Simulation summary

crystal  space group  functional  remark  result
Sn₂H₇N₃O₂  P1̄  rVV10  doubtful  direction-averaged hole mass m_h (harmonic mean) 1.374 m_0
intermetallic AuCu  Pm3̄m  r2SCAN  -  N(E) within ~0.2 eV of E_F 0.291 states/eV per atom; mean magnitude of the group velocity on the Fermi surface 11.26 10⁵ m/s